Simulation summary

[r²SCAN] hexagonal PtNi₃SiGe [P6̄m2]: formation energy = -0.28 eV/atom
[PBEsol] orthorhombic Fe₂NiAl₂B₂ [Cmmm]: formation energy = -0.52 eV/atom